With vdW-DF-cx, we obtain for monoclinic Cs2Li3I5 (#12) a calculated widest gap near the Fermi level of 3.980 eV and a calculated gap between filled and empty levels of 3.980 eV. Calculations on Pb(Al) (next to 1 In and 3 Se) in trigonal InGa2AlSe4 (#156) (1 out of 6) with BEEF-vdW yield a calculated widest gap near the Fermi level of 0.437 eV and a calculated gap between filled and empty levels of 0.000 eV. In the lab, undoped CdSnO3 (ilmenite, R-3) shows a band gap of 3.07 eV. Calculations on Si(Sn) in ilmenite CdSnO3 (1 out of 8) with hybrid DFT (HSE06) yield a calculated widest gap near the Fermi level of 2.770 eV and a calculated gap between filled and empty levels of 2.770 eV. When undoped K2Bi8Se13 (β, P21/m) is measured, the band gap is 0.59 eV (298 K). With hybrid DFT (HSE06), we obtain for As(Se) (site 4 of 7) in α-K2Bi8Se13 (1 out of 26) a calculated widest gap near the Fermi level of 1.061 eV and a calculated gap between filled and empty levels of 0.000 eV.